Calculated properties

crystal, symmetry, case, functional, result
SiGe11, P3m1, -, GGA-PBEsol, calculated band gap 0.00 eV
Co5Cu, P-3m1, under biaxial strain of -1.6% in the (0001) plane, GGA-PBE, "density of states within about 0.2 eV of the Fermi level 1.034 states/eV per atom; spin polarisation near the Fermi level -69.48 %; largest spin moment on one atom 1.644 μB; mean in-plane stress, positive in tension -7.574 GPa"